First-principles data

When ring-closed CH(SiCl₂)CHCHCHCH adsorbed on the silicon-terminated (110) face of Mo₃Si is calculated with RPBE//rev-vdW-DF2 (remark: the same calculation in rev-vdW-DF2 missed its lab check), the formation energy (against HCl(g), SiH4(g), CH4(g) and H2(g)) is 4.74 eV. We ran scalar-relativistic LDA on an isolated Ga⁰–Te⁰ atom pair (lowest electronic state found, classical scattering, repulsive part of the potential, vs. center-of-mass energy) (remark: not checked against measurements) and found that its momentum-transfer cross section (at 100 eV) is 4.50 Å², its momentum-transfer cross section (at 300 eV) is 2.90 Å², its momentum-transfer cross section (at 1000 eV) is 1.63 Å² and its momentum-transfer cross section (at 3000 eV) is 0.855 Å². When an O atom (bonded to 1 In, 1 Ga and 1 Zn at 1.85 to 2.18 Å) in amorphous indium gallium zinc oxide with an atomic ratio of In:Ga:Zn = 5:1:6 (defect-free quenched configuration #1) is calculated with r2SCAN (remark: such values missed their lab check; a learned potential made the glass; the sign means little, as η is near 1), the quadrupole coupling C_Q of ¹⁷O is 3.67 MHz and the field-gradient asymmetry η is 0.92. We ran ωB97X-D3(BJ) on gaseous Rh(Me-amd)(cod)⁻ (doublet, anion of: (1,5-cyclooctadiene)(N,N'-dimethylacetamidinato)rhodium) (remark: the ion is at best metastable) and found that its zero-point energy is 8.446 eV. When gaseous SeF5 (name: selenium pentafluoride) is calculated with B2GP-PLYP-D3(BJ)//ωB97X-D3(BJ), the adiabatic electron affinity is 5.24 eV. When loss of one I atom from adsorbed SiClI₃ to the surface, forming SiClI₂* and I*, on Si-terminated TiSi₂ (C54) (111) is calculated with r2SCAN+rVV10//rev-vdW-DF2 (remark: not checked against measurements), the reaction energy (each species adsorbed separately) is -1.17 eV. When interstitial C next to interstitial C in C (Fd-3m) (charge -1, spin 1/2, about C1 symmetry, nucleus: C with 4 C at 1.55 to 1.56 Å, 4.39 Å from the atom with the most spin) is calculated with HSE06, the isotropic ¹³C hyperfine coupling a is 29.0 MHz, the axial ¹³C hyperfine coupling b (A∥ = a + 2b) is 1.70 MHz, the net spin on the atom (in its Voronoi cell) is 0.016 electrons, the net s spin on the atom (in its PAW sphere) is 0.004 electrons and the net p spin on the atom (in its PAW sphere) is 0.008 electrons. We ran HSE06 on a near-interface N dangling bond with mixed back bonds (two Si, one Ga) for Si₃N₄ on polar-oriented GaN (1.1 Å into amorphous Si₃N₄ from interface 1 (Ga face, (0001), of GaN)) (remark: one site in one model; this method missed its lab check) and found that its vertical level above valence band of GaN (charge 0 to -1) is 2.53 eV, its relaxation energy after the vertical transition (charge 0 to -1) is 0.98 eV, its vertical level above valence band of GaN (charge -1 to 0) is 0.70 eV, its relaxation energy after the vertical transition (charge -1 to 0) is 0.85 eV and its mass-weighted displacement ΔQ between the charge states (0/-1) is 1.8 amu^½ Å.